Calculated properties

Formula, Space group, Method, Net moment with spins free to turn [μB per formula unit]
Rb2PdCr9S16, P-1, "r2SCAN, by a search for non-collinear orders", 0.00
FeReN2, "P-6m2, #187", "r2SCAN, by a search for non-collinear orders", 3.18
Mn3ScCr2O9, "P63cm, #185", "r2SCAN, by a search for non-collinear orders", 0.00
KCrS2, "R-3m, #166", "r2SCAN, by a search for non-collinear orders", 3.00